| formula | space group | theory | elastic constant C44 [GPa] | Poisson's ratio (Voigt–Reuss–Hill average) | polycrystalline longitudinal elastic wave velocity v_l [km s⁻¹] | shear sound speed (polycrystalline) [km s⁻¹] | Θ_D (elastic) [K] |
|---|---|---|---|---|---|---|---|
| CoPbO6At | P312, no. 149 | GGA-PBEsol | 41.34 | 0.302 | 4.283 | 2.280 | 316.8 |